HgCsBrICl (No. 11) by DFT-r2SCAN → average volume per atom 42.9 A^3/atom
RuSnPb7 (P-6) by HISS → average volume per atom 27.5 A^3/atom
Bi3Sn4In4Sb (No. 156) by DFT-r2SCAN → average volume per atom 30.5 A^3/atom
Sn2AuCu2Ag (No. 63) by DFT-r2SCAN → average volume per atom 18.2 A^3/atom